Ta$_2$V$_3$S$_8$ (11-1) surface (space group C2/m) by r2SCAN (remark: on the S side of (11−1), next to S and V) => ΔE‡_diss from H$_2$(g) (r²SCAN) 0.85 eV, DFT-r2SCAN reaction barrier for H$_2$ dissociation from the adsorbed molecular precursor 1.06 eV, H$_2$ dissociation TS energy (r2SCAN) 0.85 eV, H$_2$ dissociated-state energy with the fragments next to each other (r2SCAN meta-GGA) 0.74 eV
Zr$_3$CuN (130) surface (space group Cmcm) by r2SCAN => surface energy γ 1.83 J m⁻²
CeRu₂P₂ (space group I4/mmm) by r2SCAN => shear modulus μ 102 GPa, tensile modulus 245 GPa
Ca15OsO16 (space group Cmmm) by r2SCAN => E$_f$ -2.99 eV per atom
Sc$_3$C$_2$ (space group Fddd) by PBEsol => density ρ 3.41 g/cc, energy relative to the most stable decomposition products 36 meV/atom, DOS at E$_F$ 0.14 per eV per atom
Ta2Co3Si (space group P63/mmc), (11-20) surface by r2SCAN => vacuum work function 4.40 eV
Zr$_{35}$N$_{36}$ (space group P-6m2) by r2SCAN => magnetization M 0.00 μB/atom
Ni11Mn3O16 (space group C2/m) by r²SCAN+U => shear modulus μ 93 GPa, tensile modulus 237 GPa